DFT results

CuAlTe2 [P3m1], +0.5% biaxial strain in the (0001) plane by PBEsol → lowest optical phonon at the zone centre (negative if imaginary) 32.22 cm⁻¹
titanium oxide (TiO2) [P3_121, trigonal], uniaxial [11-20] strain of -0.5% by PBE → energy relative to the unstrained cell 0.072 meV/atom, uniaxial stress, positive in tension -0.250 GPa